Computed values

Task: estimate the r2SCAN on r2SCAN+rVV10 geometries result for a free-standing (100) film of 6 cation layers cut from polar orthorhombic (Pca21) ZrO2 (polar axis c, 1×2 cell, bare, doped with 2 Dy for Zr and 1 O vacancy per 51 Å² cell, dopants in the middle layers) (remark: not checked against measurements; the doped film is only metastable; includes a rearrangement of a face).
Answer: ΔE_sol per Dy, C-type Dy2O3 → m-ZrO2 0.635 eV per Dy and abs. change in face-to-face E_vac offset (doped vs. undoped) 0.32 eV

Task: estimate the r2SCAN+rVV10 result for a free-standing Hf0.5Zr0.5O2 slab (parent phase: polar orthorhombic Pca21, orientation: (100), cation layers: 6) (polar axis c, Hf and Zr in alternate planes, 1×2 cell, bare, doped with 2 Dy for Hf and 1 O vacancy per 51 Å² cell, dopants in the second cation layer at the face with the lower vacuum level before doping) (remark: not checked against measurements; the doped film is only metastable).
Answer: ΔE_sol per Dy, C-type Dy2O3 → m-HfO2 0.528 eV per Dy and doping-induced change in the vacuum-level step (face with the higher undoped vacuum level minus face with the lower) 0.37 eV